Calculated properties

Crystal  Symmetry  Functional  Remark  Enthalpy of mixing ΔH_mix from the Immm end members CoNi₂Si₆ and CoRu₂Si₆ [meV atom⁻¹]
RuNiCoSi₆  Imm2  GGA-PBEsol  doubtful: the cell and its end members may not have kept one structure  18.38